DFT results

When a neutral Ni-on-Ti antisite in Ti2WNi [P4/mmm] (32-atom cell, from the pure elements) is calculated with r2SCAN meta-GGA, the E$_{form}$ is 0.97 eV.